C5H3ClCuN2O2 (Pbcm) / HSE / theoretical band gap of the monolayer: 2.79 eV
hexagonal Mn3Sn (P63/mmc), dilute V solute / r²SCAN (remark: it replaces Mn) / ΔH_sol at saturation: 0.23 eV / volume change ΔV: -1.0 Å³ per solute atom / solute magnetic moment: 2.1 Bohr magnetons
LaHBrCl (R3m) / HSE / theoretical band gap of the monolayer: 5.44 eV
Mn3Al5 (I4/mmm), (101) facet, top layer a half layer of Mn, then Al / r²SCAN / site-projected magnetic moment of the outermost Mn atoms: 3.63 Bohr magnetons
ordered ZnTe0.5Se0.5 (P3m1), H(i) defect, in the growth regime where the defect forms most readily / r2SCAN+rVV10 with HSE06 band edges / defect formation energy with EF halfway between the VBM and CBM: 2.19 eV
melilite-type Na2ZnV2O7, (001) facet, top layer 2 Na, then 2 O, from the bulk band edges / r²SCAN / ionisation energy: 5.69 eV
monoclinic Cu2SiS3, S(i) defect, in the growth regime where the defect forms most readily / r2SCAN with HSE06 band edges (remark: further charges may be stable) / defect formation energy with EF halfway between the VBM and CBM: 3.10 eV
PtSnTe (P213), (110) facet, top layer a half layer of Te, then Pt2SnTe / r²SCAN / Δz of surface Te (positive away from the slab center): 0.06 angstrom
CaB4O7 (Pmn21), Ca(i) defect / r2SCAN with HSE06 band edges (remark: further charges may be stable) / (2+/+) charge transition level above the VBM: 5.96 eV / (2+/+) charge transition level below the CBM: 2.63 eV / (+/0) charge transition level above the VBM: 7.23 eV / (+/0) charge transition level below the CBM: 1.36 eV
InxY1−xN (x = 0.633) (P63mc), random mixed crystal / r²SCAN / energy of mixing: 58.4 meV per atom / symmetric Margules parameter W: 0.503 eV per shared site / ρ: 6.04 g cm⁻³ / unit-cell volume increase over the Vegard value: 1.0 %
Lu3B5O12 (Pmna), O(i) defect / r2SCAN with HSE06 band edges / number of unpaired electrons (q = +2): 0.00 / number of unpaired electrons (q = +1): 1 / number of unpaired electrons (q = 0): 0.00 / number of unpaired electrons (q = -1): 1 / number of unpaired electrons (q = -2): 0.00
KTaS5 (P21/c), As(S) defect, crystallographic site 4e at (0.45, 0.08, 0.05), synthesis conditions most favoring the defect / r2SCAN with HSE06 band edges / E_f(q = +1, EF = E_VBM): 1.20 eV / E_f(q = 0, EF = E_VBM): 1.83 eV / E_f(q = -1, EF = E_VBM): 3.00 eV
corundum-type Mg4Ta2O9 (P-3c1), Ta on Mg's site, site 4d at 1/3 2/3 0.31 / DD-RSH-CAM / (3+/2+) charge transition level above the VBM: 5.16 eV / (3+/2+) charge transition level below the CBM: 2.71 eV / (2+/+) charge transition level above the VBM: 5.42 eV / (2+/+) charge transition level below the CBM: 2.45 eV / (+/0) charge transition level above the VBM: 6.09 eV / (+/0) charge transition level below the CBM: 1.78 eV
Ba2Al6O11 (Pnnm), Ba vacancy diffusion, ion charge: 2, path: the easiest / HSE06 on a learned potential's paths / Em: 2.20 eV
zinc-blende GaP (F-43m), S on P's site next to a vacancy of Ga / HSE (remark: shallow levels aren't counted) / highest thermodynamically stable charge state: 0 e / lowest stable net charge: -2 e
Ca2ZrSi4O12 (P21/m), (010) facet, top layer a half layer of CaZr, then 2 O, from the bulk band edges / HSE / CBM depth below vacuum: 0.16 eV
chalcopyrite BeSiAs2 (I-42d), interstitial Si / r2SCAN with HSE06 band edges / number of unpaired electrons (q = +2): 0.00 / number of unpaired electrons (q = 0): 0.00 / number of unpaired electrons (q = -1): 1
Mg3VO4 (P2/c) / r2SCAN+U / enthalpy of formation: -2.81 eV per atom
ZrNi2P2 (I4/mmm), (101) facet, top layer P, then Ni / r²SCAN / mean in-plane tensile surface stress: 1.9 N/m
BaAu2InSn (P4/nmm), (001) surface, ending in In over 2 Au and, on the other side, ending in Ba over Au / r²SCAN / average surface energy: 0.79 J m⁻² / mean direction-averaged surface stress (tensile positive): 0.6 N/m
Ba4O3 (R-3m), (01-15) facet, top layer Ba, then O / r2SCAN+rVV10 / surface energy σ: 0.44 J m⁻²
ordered Sc2Se0.5S2.5 (C2/m), Sc(i) defect / r2SCAN with HSE06 band edges (remark: further charges may be stable; Its formation energy is below zero at every Fermi level, so either the crystal takes up this defect in bulk, or a competing phase that would limit it isn't listed) / (3+/2+) charge transition level above the VBM: 0.83 eV / (3+/2+) charge transition level below the CBM: 0.16 eV / (2+/+) charge transition level above the VBM: 0.92 eV / (2+/+) charge transition level below the CBM: 0.07 eV / (+/0) charge transition level above the VBM: 0.97 eV / (+/0) charge transition level below the CBM: 0.02 eV
Ba2O (P4/nmm), (001) surface, ending in Ba over O / r2SCAN+rVV10 / cleavage energy: 30.6 meV Å⁻² / mean in-plane tensile surface stress: 0.3 N/m
VMnFeSi (F-43m), (110) surface, ending in VMnFeSi over VMnFeSi / r²SCAN / work function Φ: 4.73 eV